First-principles data

Compound, Symmetry, System, Theory, Remark, Result
Fe5Ni2, C2/m, -, PBE, -, electronic DOS in a window of about ±0.2 eV centered on the Fermi energy 1.016 states/eV per atom; spin polarisation in the vicinity of the Fermi level -18.25 %; maximum site-projected spin moment 2.399 Bohr magnetons
orthorhombic ScVGe₄, F222, -1% biaxial strain in the (010) plane, PBE, -, electronic DOS in a window of about ±0.2 eV centered on the Fermi energy 0.434 states/eV per atom; strain-induced change in total energy 3.343 meV/atom; mean biaxial stress (tension positive) -3.064 GPa
monoclinic HfTiC₂, C2/m, -, MS2, -, electronic DOS in a window of about ±0.2 eV centered on the Fermi energy 0.133 states/eV per atom
trigonal TaCrMoC₃, P3m1, -2% biaxial strain in the (0001) plane, r²SCAN, -, electronic DOS in a window of about ±0.2 eV centered on the Fermi energy 0.444 states/eV per atom; spin polarisation in the vicinity of the Fermi level 13.34 %; maximum site-projected spin moment 1.975 Bohr magnetons
tetragonal CaTl₂Si₂, P4mm, +1% biaxial strain in the (110) plane, revPBE+D3(BJ), doubtful, electronic DOS in a window of about ±0.2 eV centered on the Fermi energy 0.252 states/eV per atom
TiCrCo4, F-43m, -0.75% biaxial strain in the (001) plane, PW91, -, electronic DOS in a window of about ±0.2 eV centered on the Fermi energy 1.377 states/eV per atom; spin polarisation in the vicinity of the Fermi level -18.23 %; maximum site-projected spin moment 2.761 Bohr magnetons
WC-type MoN, P-6m2, -, TPSS, -, electronic DOS in a window of about ±0.2 eV centered on the Fermi energy 0.555 states/eV per atom; average vF 6.285 10⁵ m/s
monoclinic Al₃NPSb, Cm, -, r²SCAN, -, electronic DOS in a window of about ±0.2 eV centered on the Fermi energy 0.131 states/eV per atom
hexagonal NbWS₂Se₂, P-6m2, -, PBE+D3(BJ), -, electronic DOS in a window of about ±0.2 eV centered on the Fermi energy 0.471 states/eV per atom
rhombohedral SnSi₄Ge₅, R3m, "-2.25% biaxial strain in the (0001) plane, other dimensions held", GFN1-xTB (tight binding), -, electronic DOS in a window of about ±0.2 eV centered on the Fermi energy 0.080 states/eV per atom; strain-induced change in total energy 14.02 meV/atom; mean biaxial stress (tension positive) -4.278 GPa
tetragonal Ti₂VC₃, I4/mmm, -, PBEsol, -, electronic DOS in a window of about ±0.2 eV centered on the Fermi energy 0.351 states/eV per atom; G_Hill 203.6 GPa; VRH Young's modulus 493.1 GPa; elastic modulus C11 538.6 GPa; elastic modulus C12 185.5 GPa; elastic modulus C13 125.9 GPa
CuSn4, Ccce, -, PBEsol, -, electronic DOS in a window of about ±0.2 eV centered on the Fermi energy 0.431 states/eV per atom; G_Hill 17.63 GPa; VRH Young's modulus 48.29 GPa; Poisson's ratio (Voigt–Reuss–Hill average) 0.369; polycrystalline P-wave velocity 3.332 km s⁻¹; S-wave velocity of the polycrystalline material 1.517 km s⁻¹
orthorhombic Ba₃Al₂Pb₂, Immm, on the lattice of Ba3Al2Sn2, MS2, -, electronic DOS in a window of about ±0.2 eV centered on the Fermi energy 0.356 states/eV per atom
monoclinic IrRhCo₂, Cm, "+2% uniaxial strain along [010], other dimensions held", PBEsol, -, electronic DOS in a window of about ±0.2 eV centered on the Fermi energy 1.467 states/eV per atom; average vF 2.980 10⁵ m/s; spin polarisation in the vicinity of the Fermi level -6.54 %; maximum site-projected spin moment 1.310 Bohr magnetons; strain-induced change in total energy 6.985 meV/atom; stress along the uniaxial loading direction (positive for tension) 9.102 GPa
ZrTa2NbN4, Cmmm, at 1.5 GPa, rSCAN, -, electronic DOS in a window of about ±0.2 eV centered on the Fermi energy 0.370 states/eV per atom
monoclinic IrPdNi₂Si₄, Pm, +1% biaxial strain in the (010) plane, SCAN, -, electronic DOS in a window of about ±0.2 eV centered on the Fermi energy 0.261 states/eV per atom